DFT results

Hf2AlN MAX phase [P63/mmc], neutral Al-on-Hf antisite, 32-atom cell, from the pure elements
functional: r2SCAN
defect formation energy: 2.2 eV

Ti<sub>3</sub>ZnN [P6<sub>3</sub>/mmc]
functional: PBEsol
formation energy: -0.9 eV per atom

InGa<sub>2</sub>Al<sub>2</sub>P<sub>3</sub>Sb<sub>2</sub> [C2]
functional: SevenNet-0+D3(BJ) (machine-learned potential)
polycrystalline longitudinal sound velocity: 4.545 km s⁻¹
transverse wave speed c<sub>T</sub> in a polycrystalline solid: 2.174 km s⁻¹
elastic-constant Debye temperature T<sub>D</sub>: 251.6 K

Nb4VW3 [Cmmm]
functional: MACE-MPA-0 (machine-learned potential)
bulk elastic modulus: 238 GPa

BaMg<sub>8</sub>Al<sub>4</sub> [I4/mmm], Cd atom occupying a Mg lattice site (10-fold site), 1 out of 32
functional: MS-PBEl
remark: doubtful: it includes the strain energy of another functional's geometry
substitution energy E<sub>sub</sub>: -0.3 eV

(100) MgPbS<sub>2</sub> surface [C2/m], slab thickness = 5.6 Å
functional: r2SCAN
ionization potential (IP): 4.9 eV

Co<sub>3</sub>Cu, slab cut parallel to the (11-20) plane, film thickness ~7 Å, {110}-oriented with respect to the parent cubic axes, Pd in place of the outermost Cu
functional: PBEsol
work function: 4.5 eV

(100) Mo<sub>8</sub>Cr surface [I4/mmm], slab thickness = 9.3 Å
functional: r2SCAN
electronic density of states near the Fermi level (within about 0.2 eV): 0.791 states/eV per atom